compound; symmetry; case; method; remark; result
Lu in place of Al at the 180° domain wall on (10-10) in wurtzite AlN; -; the zigzag inversion boundary IDB*, charge 0, one defect per 185 Å² of wall; PBEsol on r²SCAN+rVV10 geometries; not checked against measurements; "defect–domain-wall binding energy (positive = attractive) 0.058 eV; absolute energy difference between the two domains 0.000 eV"
the aqueous conversion of [Mn(C10H12N2O8)(H2O)]²⁻ (pentagonal bipyramidal, sextet, ligand bound by 2 amine N and 4 carboxyl O) to [Mn(C10H12N2O8)(H2O)2]²⁻ (capped octahedral, sextet, ligand bound by 2 amine N and 3 carboxyl O); -; "balanced by liquid water; ligand, in any protonation state: ethylenediaminetetraacetate"; PBE0-D3(BJ)/SMD//B3LYP-D4 with no outer waters; not checked against measurements; standard Gibbs energy change (ΔG°, 25 °C) 25.2 kJ mol⁻¹
amorphous 4:1:1 indium-gallium-zinc oxide; -; "O atom (bonded to 2 In and 1 Ga; 2.63 Å from the defect) at an O vacancy holding two H (charge 0; as two H on metals; the missing O was bonded to 3 In and 1 Zn; nearest metals In at 2.2 Å, Zn at 2.2 Å, In at 2.3 Å, In at 2.5 Å and Ga at 3.2 Å)"; LAK on r²SCAN geometries; "such values missed their lab check; a learned potential made the glass"; ¹⁷O NMR quadrupolar coupling parameter C_Q 2.77 MHz
gas-phase oxygen transfer Ir(acac)(cod) + N2O → IrO(acac)(cod) + N2; -; acac: acetylacetonate, cod: 1,5-cyclooctadiene; ωB97X-D3(BJ); -; "ΔSr(T = 298 K, P = 1 bar) 31.8 J/(mol K); change in zero-point energy on reaction -9.2 kJ mol⁻¹"
Cu substituting for Al at the Σ5 (210)[001] symmetric tilt grain boundary in CsCl-type RuAl; -; substituting for Al 2.1 Å from the boundary plane, one solute atom per 1.19 nm²; r2SCAN; not checked against measurements; segregation energy relative to a substitutional site in bulk RuAl (negative = favorable segregation) -0.33 eV
single Pd atom adsorbed on a two-monolayer pseudomorphic Pd film on W(110); -; -; transition-state theory on PBEsol with r²SCAN+rVV10's prefactor; "not checked against measurements; the added element's arrangement is assumed; the prefactor is assumed, and may be tenfold off"; "kex per path, adatom ↔ surface atom (T = 25 °C) 0.00063 s⁻¹; kex per path, adatom ↔ surface atom (T = 100 °C) 0.88 s⁻¹; kex per path, adatom ↔ surface atom (T = 250 °C) 3400 s⁻¹; kex per path, adatom ↔ surface atom (T = 400 °C) 330000 s⁻¹"
hexagonal La2O3; P-3m1; N on O's site, net spin 0 μB at charge +1 and 1 μB at charge 0, in a metastable form at charge 0; HSE06; "one charge is never the lowest (negative U); the host also self-traps holes; such energies were too low in their lab check"; vertical emission energy for radiative hole capture at charge state 0 3.22 eV
boron nitride (BN); P63mc, #186; hexagonal wurtzite, shear plane (10-10), shear direction [-12-10], cell otherwise free to deform; HSE06 on r²SCAN geometries; the same calculation in r2SCAN missed its lab check; estimated ideal shear strength (ISS) at the peak strain from r2SCAN 77.5 GPa
wurtzite aluminum nitride; P63mc, #186; point defect Fe_Al, charge -1, spin 2, about Cs symmetry, nucleus: Al with 4 N at 1.84 to 1.91 Å, 3.11 Å from the atom with the most spin, mean of 2 alike; PBEsol on HSE06 geometries; not a gapped ground state in this method; "²⁷Al CQ -4.23 MHz; spin-up minus spin-down electron count in the atom's Voronoi cell 0.013 electrons"
the intermediate in the aqueous cleavage of the In-N bond of In(NH2)2(NH3)-NHIn(NH2)2(NH3) (a cluster model of InN) by HF; -; "3 further explicit waters, etchant at 1 mol/L, a path on which the metal first binds the new group; at this point: with the bond whole and a new group other than water on the metal"; B3LYP-D4/C-PCM; -; In-N bond distance (bond to the leaving group) 2.248 Å
hydroxylated monoclinic HfO2(-111), with 2.3 terminal OH, 2.3 bridging OH and 2.3 H2O per nm²; -; "surface Hf atom (bonded to 7 O, and to F of the adsorbate; 2.4 Å below the adsorbate-free surface's top heavy atom) beside reacted XeF2 (split into Xe (with no bond to the surface) and 2 × F (on Hf)), coverage 0.76 per nm²"; HSE06 ΔSCF on r²SCAN+rVV10 geometries; "its lab check passed, but had no case like this; its calibration, in a metal, may not carry over; other products may be lower; less sure for a transition metal in a compound"; Hf 4f7/2 binding energy (referenced to the vacuum level of the adsorbate-free surface, calibrated to one measured line) 21.39 eV
hydrogen ingress at the stepped (211) face of iridium; -; most weakly bound atom of a 15.1 atoms/nm² H adlayer (11 per cell), the rest remaining adsorbed, from its most stable subsurface site within 2.15 Å of the surface to its most stable site at a depth of 2.15–4.3 Å; rev-vdW-DF2; "not checked against measurements; not the effective barrier, as the route passes a lower minimum that would trap the atom"; saddle-point energy relative to the initial site, ZPE not included 0.37 eV